crystal & theory & remark & reaction threshold energy from thermochemistry at 0 K [eV] \\
\hline
the gas-phase dissociative electron attachment e⁻ + AlClI → AlCl⁻ + I & r2SCAN-D4//ωB97X-D3(BJ) & not checked against measurements & 1.59 \\